Simulation summary

monoclinic ordered Na$_3$AlAs$_{1.5}$P$_{0.5}$ (space group Cm, no. 8) | HSEsol | computed band gap: 1.72 eV
tetragonal cadmium tin phosphide (space group I-42d, no. 122), at the lattice parameters of ZnSnP$_2$ | LDA | computed band gap: 0.80 eV [experimental value: unstrained CdSnP2 (chalcopyrite, I-42d): band gap 1.16 eV]